DFT results

| crystal | method | result |
|---|---|---|
| cubic IrP3(100)/cubic AgBr(100) interface | r²SCAN+rVV10 with HSE06 band edges | hole barrier from IrP3 into AgBr 1.13 eV; electron barrier from AgBr into IrP3 -0.12 eV |
| Al0.0625Ga0.9375Sb/In0.375Ga0.625P0.4375Sb0.5625 on InAs0.875Sb0.125(001) | HSE06 + SOC | electron barrier from Al0.0625Ga0.9375Sb into In0.375Ga0.625P0.4375Sb0.5625 -0.296 eV; hole barrier from Al0.0625Ga0.9375Sb into In0.375Ga0.625P0.4375Sb0.5625 0.199 eV; calculated E_g(Al0.0625Ga0.9375Sb) 0.580 eV; calculated E_g(In0.375Ga0.625P0.4375Sb0.5625) 0.483 eV |